Si at the Σ3 (112)[1-10] symmetric tilt grain boundary (coherent twin) in bcc Mo, 1.37 solute atoms per nm²; r2SCAN (remark: this method missed its lab check); impurity segregation energy at its preferred segregation site, relative to its preferred site in bulk molybdenum (negative if bound): -0.19 eV